[r2SCAN] Rb2BaOsO6 [R-3]: mean electron effective mass = 0.94 m_e
[r2SCAN] ScTiPt6 [P4/mmm, #123]: permittivity at 633 nm (ε1) = 19, permittivity at 633 nm (ε2) = 33
[r2SCAN] Ti2NbAlB8 [P6/mmm]: colour CIELAB (L*) = 80, colour CIELAB (a*) = 1, colour CIELAB (b*) = 1, colour CIELAB (C*) = 1
[r2SCAN] Li4AlIrO6 [C2]: states at the Fermi level per eV per atom of its element (Al 3p) = 0.007, states at the Fermi level per eV per atom of its element (Ir 5d) = 0.75, states at the Fermi level per eV per atom of its element (O 2p) = 0.090
[r2SCAN + spin-orbit coupling] CsBrF2 [Pnma, #62]: valence spin splitting = 0.00 meV, valence spin splitting coefficient α = 0.00 eV Å, conduction spin splitting = 0.00 meV, conduction spin splitting coefficient α = 0.00 eV Å
[r2SCAN shifted to the HSE06 gap] Na2Li2CeO4 [C2/m]: onset of direct absorption at 1 per μm = 4.64 eV, calculated onset above band gap = 0.31 eV, onset of direct absorption at 10 per μm = 4.98 eV, direct absorption at 589 nm = 0.00 per μm, efficiency of an ideal solar cell 0.5 μm thick by direct absorption = 0.0 %
[r2SCAN] La4Y5 [I4/mmm, #139]: net magnetic moment = 0.09 μB/atom
[HSE06] NiP3O9 [P-1, #2]: sizes of the largest moments within atomic spheres (Ni) = 1.81 μB, sizes of the largest moments within atomic spheres (O) = 0.43 μB
[HSE06] CdNiIO6 [P-31c, #163]: calculated least direct gap = 2.50 eV, calculated band gap with spin-orbit coupling = 2.34 eV
[r2SCAN+rVV10] K2YInCl6 [R3, #146]: calculated least direct gap slope with log volume = 5.50 eV, hydrostatic bulk modulus = 14.0 GPa
[r2SCAN+rVV10] In4GaBi2 [Cmmm, #65]: colour CIELAB (L*) = 90, colour CIELAB (a*) = 1, colour CIELAB (b*) = 3, colour CIELAB (C*) = 3
[r2SCAN+rVV10] K3CeSn2Se6 [C2/m, #12]: calculated band gap with spin-orbit coupling = 0.00 eV